First-principles data

Within a mean-field microkinetic model on r2SCAN+rVV10//rev-vdW-DF2 (worse than guessing on published processes), thermal ALD of Ru on Ru(10-15) from (1-isopropyl-4-methylbenzene)(cyclohexa-1,3-diene)ruthenium and H2O (doses: 10 Pa for 2 s then 100 Pa for 10 s, with 5 s purges, chd: 1,3-cyclohexadiene, cymene: p-cymene) (remark: this model missed its lab check; every site acts as a step edge in the model; the precursor already loosens a ligand as it lands; the model has no sink for the precursor's carbon, so any that stays limits growth; no growth of Ru, with solid RuO2 favoured; that may be false, as this functional puts deposition too far uphill) is found to have a net Ru growth per cycle (200 °C) of 0.00 atoms/nm².